Simulation summary

## O3-type BiNa3Ni2O6
r²SCAN results
formation energy per atom: -1.44 eV/atom

## CuLaNaTe4 (space group P4/nmm)
r2SCAN+rVV10 results
modulus of rigidity (G): 15 GPa
Young's modulus: 39 GPa

## CuGd3O6 (space group P-1)
r²SCAN results
formation energy per atom: -2.97 eV/atom

## CdO5Zn4 (space group I-4m2)
HSE results
calculated smallest direct gap: 1.89 eV
calculated Eg^SOC: 1.88 eV

## CrFeO6Te (space group P42nm)
r²SCAN results
volume: 10.6 A^3/atom

## arsenopyrite-type AsFeSe
the RPA on formation and cohesion (on r2SCAN's orbitals) results
RPA atomization energy per atom: 3.49 eV/atom

## Cd2MgS3(1 0 0) (space group Cmc21)
r2SCAN+rVV10 results
semilocal EA: 4.32 eV
depth of the valence band maximum below the vacuum level in semilocal DFT: 6.71 eV

## tetragonal lead tellurite(2 0 1)
r2SCAN+rVV10 results
γ_surf: 0.49 J m-2

## Hg4Mg4NP15Si8 (space group P1)
r2SCANh results
calculated Eg^SOC: 1.98 eV
D_calc: 4.11 g cm⁻³
formation energy ΔEcp relative to the most competing phases: 53 meV atom⁻¹

## CaGeN2 (space group Pbca), Na substituting for Ca (Na_Ca)
the study of a defect (r2SCAN, along one configuration coordinate) results
Huang-Rhys factor of the defect: 10.0
acceptor emission bandwidth at RT: 0.491 eV

## CGaMo2 MAX phase
r²SCAN results
ΔE for the lowest-energy site swap of two unlike atoms: 2.83 eV

## CaCe2P3 (space group P-3m1)
r²SCAN results
formation energy per atom: -1.60 eV/atom

## Be15PbS8Se8 (space group Fmm2)
a fit to the RPA's screening (on r2SCAN's bands) results
range-separation parameter: 1.27 Å⁻¹

## Ag3BiSe4(1 0 1) (space group I-42m)
r2SCAN+rVV10 results
remark: perhaps lowered by a distortion
γ_surf: 0.35 J m-2

## CaFe2O4-type BaLa2O4
HSE results
formation energy per atom: -3.25 eV/atom

## Ge3Sc3Zr (space group R3c), neutral Sc-site vacancy (V_Sc)
r²SCAN results
vacancy-induced change in total magnetic moment: 0.00 Bohr magnetons

## strontium magnesium fluoride (space group P21)
HSE results
calculated smallest direct gap: 9.09 eV

## Ge6HfMn6 (space group P6/mmm)
r²SCAN results
formation energy per atom: -0.26 eV/atom

## beryllium telluride (space group F-43m)
r2SCAN+rVV10 results
remark: no self-trapped carrier was found
stabilisation energy of the self-trapped hole relative to the delocalised hole: 0.00 eV

## α-sodium monouranate(1 1 0)
r²SCAN results
γ_surf: 0.49 J m-2

## F32Hg7PdRb16 (space group P4/mmm)
r2SCAN0 results
calculated VBM–CBM gap: 4.40 eV

## Li2SrSe2 (space group P-3m1)
r²SCAN results
hydrogenic donor binding energy: 249.1 meV
orbit radius of a donor electron in the hydrogenic model: 3.3 angstrom
static dielectric constant for point-charge screening: 8.9

## CoHo6Te2(0 1 0) (space group Amm2)
r²SCAN results
E_vac − EF: 3.03 eV

## AgGa3Y3(1 0 -1) (space group C2/m)
r²SCAN results
E_vac − EF: 3.33 eV